| crystal | symmetry | theory | incompressibility [GPa] |
|---|---|---|---|
| KTlGa2Te3 | P2/m | r2SCAN+rVV10 | 25 |